With HISS, we obtain for a substitutional W impurity at the Al site in sapphire (Al₂O₃) (spin-polarized, total moment 2 μB at charge state +1 and 3 μB at charge state 0) (remark: a lower state was found; such values missed their lab check) a relaxation energy (charge +1, from the geometry of charge 0) of 1.16 eV, a Huang Rhys factor (charge +1, from the geometry of charge 0) of 13, an effective phonon energy (charge +1, along the +1/0 configuration coordinate) of 81 meV, a relaxation energy (charge 0, from the geometry of charge +1) of 1.22 eV, a Huang Rhys factor (charge 0, from the geometry of charge +1) of 14 and an effective phonon energy (charge 0, along the +1/0 configuration coordinate) of 81 meV.

With r²SCAN, we obtain for an O self-interstitial in polar orthorhombic HfO₂ (Pca2₁, orthorhombic) (net magnetization 0 μB (q = +2), 1 μB (q = +1), metastable geometry for q = +2) (remark: one charge is never the lowest (negative U); one charge would lose its carrier to a band; from an extrapolated curve; such values missed their lab check) a relaxation energy (charge +2, from the geometry of charge +1) of 1.00 eV.

With DD-r2SCAN, we obtain for C on Si's site next to interstitial F in 4H-SiC (P63mc) (on the hexagonal site of Si, net spin 1 μB at charge 0 and 0 μB at charge -1, in a metastable form at charge -1) (remark: one charge is never the lowest (negative U); the pair isn't bound at some charges; such values missed their lab check) a relaxation energy (charge 0, from the geometry of charge -1) of 1.09 eV, a Huang Rhys factor (charge 0, from the geometry of charge -1) of 27, an effective phonon energy (charge 0, along the 0/-1 configuration coordinate) of 38 meV, a relaxation energy (charge -1, from the geometry of charge 0) of 0.55 eV, a Huang Rhys factor (charge -1, from the geometry of charge 0) of 15 and an effective phonon energy (charge -1, along the 0/-1 configuration coordinate) of 33 meV.

With HSE06, we obtain for F on O's site next to interstitial H in HfZrO4 (Pc) (on the O site with 1 Hf + 2 Zr neighbours at a mean 2.11 Å, net spin 0 μB at charge +2 and 1 μB at charge +1) (remark: one charge is never the lowest (negative U); the pair isn't bound at some charges; from an extrapolated curve; such values missed their lab check) a relaxation energy (charge +1, from the geometry of charge +2) of 0.83 eV and a Huang Rhys factor (charge +1, from the geometry of charge +2) of 19.

Calculations on a vacancy on the Ge sublattice neighboring a vacancy on the Ge sublattice in zincblende Si₀.₅Ge₀.₅ (ordered alloy, total magnetic moment 1 μB for q = -1 and 0 μB for q = -2) with HSE06 (remark: the same atoms are lower as another defect; such values missed their lab check) yield a relaxation energy (charge -1, from the geometry of charge -2) of 0.12 eV, a Huang Rhys factor (charge -1, from the geometry of charge -2) of 9.9, an effective phonon energy (charge -1, along the -1/-2 configuration coordinate) of 12 meV, a relaxation energy (charge -2, from the geometry of charge -1) of 0.25 eV, a Huang Rhys factor (charge -2, from the geometry of charge -1) of 16 and an effective phonon energy (charge -2, along the -1/-2 configuration coordinate) of 15 meV.

Calculations on a substitutional N impurity neighboring a vacancy in C (Fd3̄m, cubic) (spin-polarized, total moment 2 μB at charge state -1 and 1 μB at charge state -2) with HISS (remark: such values missed their lab check) yield a relaxation energy (charge -1, from the geometry of charge -2) of 0.11 eV, a Huang Rhys factor (charge -1, from the geometry of charge -2) of 1.3, an effective phonon energy (charge -1, along the -1/-2 configuration coordinate) of 83 meV, a relaxation energy (charge -2, from the geometry of charge -1) of 0.12 eV, a Huang Rhys factor (charge -2, from the geometry of charge -1) of 1.3 and an effective phonon energy (charge -2, along the -1/-2 configuration coordinate) of 86 meV.

Calculations on F on O's site in α-quartz GeO2 (P3121) (net spin 1 μB at charge 0 and 0 μB at charge -1, in a metastable form at charge 0) with r²SCAN (remark: one charge is never the lowest (negative U); it has rearranged away from the named sites; from an extrapolated curve; such values missed their lab check) yield a relaxation energy (charge -1, from the geometry of charge 0) of 2.02 eV.

Calculations on a substitutional Sc impurity at the Ga site neighboring a N self-interstitial in α-GaN (spin-polarized, total moment 2 μB at charge state +1 and 1 μB at charge state 0) with HSE06 (remark: such values missed their lab check) yield a relaxation energy (charge +1, from the geometry of charge 0) of 0.99 eV, a Huang Rhys factor (charge +1, from the geometry of charge 0) of 34, an effective phonon energy (charge +1, along the +1/0 configuration coordinate) of 26 meV, a relaxation energy (charge 0, from the geometry of charge +1) of 1.25 eV, a Huang Rhys factor (charge 0, from the geometry of charge +1) of 26 and an effective phonon energy (charge 0, along the +1/0 configuration coordinate) of 45 meV.

Calculations on a substitutional Cr impurity at the Si site in sinoite (Si₂N₂O) (spin-polarized, total moment 2 μB at charge state 0 and 3 μB at charge state -1) with HISS (remark: such values missed their lab check) yield a relaxation energy (charge 0, from the geometry of charge -1) of 1.25 eV, a Huang Rhys factor (charge 0, from the geometry of charge -1) of 24, an effective phonon energy (charge 0, along the 0/-1 configuration coordinate) of 46 meV, a relaxation energy (charge -1, from the geometry of charge 0) of 1.25 eV, a Huang Rhys factor (charge -1, from the geometry of charge 0) of 24 and an effective phonon energy (charge -1, along the 0/-1 configuration coordinate) of 46 meV.

Calculations on Si on Y's site in cubic Y2O3 (Ia-3) (on the Y site with 6 O neighbours at a mean 2.28 Å, net spin 0 μB at charge -1 and 1 μB at charge -2, in a metastable form at charge -1) with DD-r2SCAN (remark: it has rearranged away from the named sites; such values missed their lab check) yield a relaxation energy (charge -1, from the geometry of charge -2) of 1.10 eV, a Huang Rhys factor (charge -1, from the geometry of charge -2) of 28, an effective phonon energy (charge -1, along the -1/-2 configuration coordinate) of 34 meV, a relaxation energy (charge -2, from the geometry of charge -1) of 1.10 eV, a Huang Rhys factor (charge -2, from the geometry of charge -1) of 28 and an effective phonon energy (charge -2, along the -1/-2 configuration coordinate) of 34 meV.

Calculations on a substitutional B impurity at the Si site neighboring a vacancy on the N sublattice in β-Si₃N₄ (3-fold Si-coordinated N site, mean distance 1.73 Å, total magnetic moment 0 μB for q = +2 and 1 μB for q = +1) with r²SCAN (remark: one charge is never the lowest (negative U); such values missed their lab check) yield a relaxation energy (charge +2, from the geometry of charge +1) of 1.68 eV, a Huang Rhys factor (charge +2, from the geometry of charge +1) of 55, an effective phonon energy (charge +2, along the +2/+1 configuration coordinate) of 28 meV, a relaxation energy (charge +1, from the geometry of charge +2) of 2.22 eV, a Huang Rhys factor (charge +1, from the geometry of charge +2) of 57 and an effective phonon energy (charge +1, along the +2/+1 configuration coordinate) of 36 meV.

Calculations on a substitutional Cu impurity at the Zn site neighboring a vacancy on the Zn sublattice in B4 ZnO (spin-polarized, total moment 4 μB at charge state +1 and 3 μB at charge state 0) with HISS (remark: the spin is unsure; such values missed their lab check) yield a relaxation energy (charge +1, from the geometry of charge 0) of 0.91 eV, a Huang Rhys factor (charge +1, from the geometry of charge 0) of 31, an effective phonon energy (charge +1, along the +1/0 configuration coordinate) of 25 meV, a relaxation energy (charge 0, from the geometry of charge +1) of 1.07 eV, a Huang Rhys factor (charge 0, from the geometry of charge +1) of 31 and an effective phonon energy (charge 0, along the +1/0 configuration coordinate) of 30 meV.

Calculations on a substitutional Y impurity at the Sn site in rutile SnO₂ (spin-polarized, total moment 1 μB at charge state 0 and 0 μB at charge state -1) with DD-r2SCAN (remark: from an extrapolated curve; such values missed their lab check) yield a relaxation energy (charge 0, from the geometry of charge -1) of 1.21 eV and a Huang Rhys factor (charge 0, from the geometry of charge -1) of 39.

Calculations on Na on Ga's site in zinc-blende GaAs (F-43m) (net spin 0 μB at charge 0 and 1 μB at charge -1) with HSE06 (remark: the spin is unsure; may be a broken-symmetry spin state; from an extrapolated curve; such values missed their lab check) yield a relaxation energy (charge 0, from the geometry of charge -1) of 0.19 eV and a Huang Rhys factor (charge 0, from the geometry of charge -1) of 20.

Calculations on a substitutional C impurity at the O site neighboring Cu at an interstitial site in low quartz (SiO₂) (net magnetization 1 μB (q = 0), 0 μB (q = -1), metastable geometry for q = 0) with DD-r2SCAN (remark: such values missed their lab check) yield a relaxation energy (charge 0, from the geometry of charge -1) of 1.49 eV and a relaxation energy (charge -1, from the geometry of charge 0) of 1.29 eV.

Calculations on a substitutional W impurity at the Al site in wurtzite AlN (P6₃mc, hexagonal) (spin-polarized, total moment 3 μB at charge state 0 and 4 μB at charge state -1) with r²SCAN (remark: the spin is unsure; such values missed their lab check) yield a relaxation energy (charge 0, from the geometry of charge -1) of 0.94 eV, a Huang Rhys factor (charge 0, from the geometry of charge -1) of 29, an effective phonon energy (charge 0, along the 0/-1 configuration coordinate) of 27 meV, a relaxation energy (charge -1, from the geometry of charge 0) of 0.70 eV, a Huang Rhys factor (charge -1, from the geometry of charge 0) of 23 and an effective phonon energy (charge -1, along the 0/-1 configuration coordinate) of 24 meV.